Computed values

1. hexagonal ScCu2 (space group P6/mmm): r²SCAN density ρ 6.16 g cm⁻³, atomisation energy per atom 4.13 eV atom⁻¹, DOS at the Fermi level 0.613 per eV per atom
2. hexagonal Li5Sn (space group P6/mmm): r²SCAN density ρ 2.33 g cm⁻³, E_hull (compound itself excluded from the hull) 29 meV atom⁻¹, atomisation energy per atom 2.17 eV atom⁻¹, DOS at the Fermi level 0.42 per eV per atom
3. Ni3Te4 (space group C2/m): r²SCAN density ρ 7.99 g cm⁻³, E_hull (compound itself excluded from the hull) 31 meV atom⁻¹, atomisation energy per atom 3.48 eV atom⁻¹, DOS at the Fermi level 0.54 per eV per atom
4. rhombohedral CdAlBiTe (space group R3m): r2SCAN+rVV10 density ρ 5.80 g cm⁻³, atomisation energy per atom 2.58 eV atom⁻¹, DOS at the Fermi level 0.193 per eV per atom
5. Be2Pb2AsP3 (space group C2): r2SCAN+rVV10 density ρ 5.85 g cm⁻³, E_hull (compound itself excluded from the hull) 181 meV atom⁻¹, atomisation energy per atom 3.55 eV atom⁻¹
6. tetragonal Cd4BeSe5 (space group I-4): r²SCAN density ρ 5.46 g cm⁻³, E_hull (compound itself excluded from the hull) 19 meV atom⁻¹, atomisation energy per atom 2.85 eV atom⁻¹
7. Li2In2SiS6 (space group Cc): r2SCAN+rVV10 density ρ 3.21 g cm⁻³, E_hull (compound itself excluded from the hull) -16 meV atom⁻¹, atomisation energy per atom 3.93 eV atom⁻¹ [experiment: density 3.203 g/cm³ (monoclinic, calculated from X-ray cell)]
8. orthorhombic CdSnSbP (space group I212121): r2SCAN+rVV10 density ρ 5.40 g cm⁻³, E_hull (compound itself excluded from the hull) 44 meV atom⁻¹, atomisation energy per atom 2.85 eV atom⁻¹
9. Sm-type terbium: optB86b-vdW density ρ 8.63 g cm⁻³, E_hull (compound itself excluded from the hull) -16 meV atom⁻¹, DOS at the Fermi level 1.25 per eV per atom [experiment: Tb (α, P63/mmc): density 8229 kg/m³ (298.15 K)]
10. Sr4Cu3Mn2O4S4 (space group Ibam): r²SCAN density ρ 5.11 g cm⁻³, E_hull (compound itself excluded from the hull) 21 meV atom⁻¹, atomisation energy per atom 4.75 eV atom⁻¹, DOS at the Fermi level 0.05 per eV per atom
11. tetragonal PrPd2O4 (space group I41/a): r²SCAN density ρ 7.78 g cm⁻³, E_hull (compound itself excluded from the hull) -37 meV atom⁻¹, DOS at the Fermi level 0.55 per eV per atom
12. orthorhombic Cs3SCl (space group Pnma): r²SCAN density ρ 3.62 g cm⁻³, E_hull (compound itself excluded from the hull) 31 meV atom⁻¹, atomisation energy per atom 2.87 eV atom⁻¹
13. L12 TiZn3 (space group Pm-3m): r²SCAN density ρ 6.95 g cm⁻³, E_hull (compound itself excluded from the hull) 1 meV atom⁻¹, atomisation energy per atom 2.50 eV atom⁻¹, DOS at the Fermi level 0.62 per eV per atom
14. tetragonal LaSnO (space group P4/nmm): r²SCAN density ρ 6.46 g cm⁻³, E_hull (compound itself excluded from the hull) -64 meV atom⁻¹, atomisation energy per atom 5.70 eV atom⁻¹, DOS at the Fermi level 0.20 per eV per atom
15. monoclinic Y3S4 (space group C2/m): r2SCAN+rVV10 density ρ 3.97 g cm⁻³, E_hull (compound itself excluded from the hull) 45 meV atom⁻¹, atomisation energy per atom 5.99 eV atom⁻¹, DOS at the Fermi level 0.17 per eV per atom
16. TiS2 (space group P-3m1): r²SCAN density ρ 3.07 g cm⁻³, E_hull (compound itself excluded from the hull) -33 meV atom⁻¹, atomisation energy per atom 5.03 eV atom⁻¹ [experiment: density 3.22 g/cm³ (293 K), cohesive energy 326.2 kcal/mol (CdI2 type)]
17. monoclinic Ga5As3Te3 (space group Cm): r2SCAN+rVV10 density ρ 5.52 g cm⁻³, E_hull (compound itself excluded from the hull) 23 meV atom⁻¹, atomisation energy per atom 3.29 eV atom⁻¹
18. Ca3PbSe4 (space group Pmmm): r2SCAN+rVV10 density ρ 4.99 g cm⁻³, E_hull (compound itself excluded from the hull) 16 meV atom⁻¹, atomisation energy per atom 4.47 eV atom⁻¹
19. hexagonal SrIn2As2 (space group P63/mmc): r2SCAN+rVV10 density ρ 5.52 g cm⁻³, E_hull (compound itself excluded from the hull) -61 meV atom⁻¹, atomisation energy per atom 3.47 eV atom⁻¹
20. orthorhombic KGaTe (space group Imma): r²SCAN density ρ 3.98 g cm⁻³, atomisation energy per atom 2.70 eV atom⁻¹, DOS at the Fermi level 0.022 per eV per atom
21. tetragonal EuTb2S4 (space group I-42d): r²SCAN density ρ 6.57 g cm⁻³, E_hull (compound itself excluded from the hull) 34 meV atom⁻¹
22. hexagonal BaW4O12 (space group P6/mmm): r²SCAN density ρ 7.33 g cm⁻³, E_hull (compound itself excluded from the hull) 30 meV atom⁻¹, atomisation energy per atom 6.47 eV atom⁻¹, DOS at the Fermi level 0.21 per eV per atom
23. orthorhombic Sr2Au3Zn2 (space group Cmcm): revTPSS density ρ 9.38 g cm⁻³, DOS at the Fermi level 0.41 per eV per atom
24. AuGaTeSe (space group Cc): r2SCAN+rVV10 density ρ 7.41 g cm⁻³, E_hull (compound itself excluded from the hull) 83 meV atom⁻¹, atomisation energy per atom 3.32 eV atom⁻¹
25. rhombohedral Mn3PdS6 (space group R-3): r²SCAN density ρ 4.28 g cm⁻³, E_hull (compound itself excluded from the hull) 57 meV atom⁻¹, atomisation energy per atom 3.88 eV atom⁻¹, DOS at the Fermi level 0.23 per eV per atom
26. Bi5Nb3O15 (space group Pnc2): r2SCAN+rVV10 density ρ 8.03 g cm⁻³, E_hull (compound itself excluded from the hull) 14 meV atom⁻¹, atomisation energy per atom 5.42 eV atom⁻¹
27. orthorhombic K2InSb (space group Pbcm): r²SCAN density ρ 3.66 g cm⁻³, E_hull (compound itself excluded from the hull) 14 meV atom⁻¹, atomisation energy per atom 2.18 eV atom⁻¹, DOS at the Fermi level 0.07 per eV per atom
28. trigonal TiTeS (space group P3m1): r2SCAN+D4 density ρ 4.84 g cm⁻³, E_hull (compound itself excluded from the hull) 14 meV atom⁻¹, DOS at the Fermi level 0.32 per eV per atom
29. Rh3Cu (space group R-3m): r²SCAN density ρ 11.64 g cm⁻³, E_hull (compound itself excluded from the hull) 33 meV atom⁻¹, atomisation energy per atom 5.02 eV atom⁻¹, DOS at the Fermi level 1.08 per eV per atom
30. rhombohedral K8As2Te (space group R-3m): r2SCAN+rVV10 density ρ 2.30 g cm⁻³, E_hull (compound itself excluded from the hull) 10 meV atom⁻¹, atomisation energy per atom 2.11 eV atom⁻¹
31. MgTi4N5 (space group C2/m): r²SCAN density ρ 4.98 g cm⁻³, E_hull (compound itself excluded from the hull) 5 meV atom⁻¹, atomisation energy per atom 6.24 eV atom⁻¹, DOS at the Fermi level 0.36 per eV per atom
32. tetragonal NaGdCu2F8 (space group I422): r2SCAN+U density ρ 5.08 g cm⁻³, E_hull (compound itself excluded from the hull) -4 meV atom⁻¹